When the etch step (*Si)3Si(CH3) + H2O(g) → (*Si)2Si(CH3)(OH) + *SiH (H2O breaking the Si-Si back bond) on CH3-passivated Si(111) with one CH3 per outermost Si atom (1.15 nm² cell) is calculated with transition-state theory on HSE06-D3(BJ)//r²SCAN+rVV10 with a ωB97M-V cluster correction (remark: r2SCAN+rVV10 missed its lab check on barriers), the log10 of the forward rate per vacant site (s⁻¹) from the gas at a reactant partial pressure of 1 Torr and 25 °C is -44.2, the log10 of the forward rate per vacant site (s⁻¹) from the gas at a reactant partial pressure of 1 Torr and 250 °C is -24.5 and the log10 of the forward rate per vacant site (s⁻¹) from the gas at a reactant partial pressure of 1 Torr and 600 °C is -13.8.